DFT results

formula & system & theory & remark & Ru 3d5/2 BE (vs. E$_F$, one-point calibration to experiment) [eV] & Ru 3d5/2 core-level shift with respect to the substrate line [eV] \\
\hline
1 ML H(fcc)/Ru(0001) & surface Ru atom (bonded to 3 H and 9 Ru, and to C of the adsorbate; level with the adsorbate-free surface's top heavy atom) beside intact adsorbed C2H2, at a coverage of 0.99/nm² & RPBE ΔSCF on r2SCAN+rVV10 geometries & at best metastable, as a reacted form is lower; a bond of the surface opens & 279.83 & -0.17 \\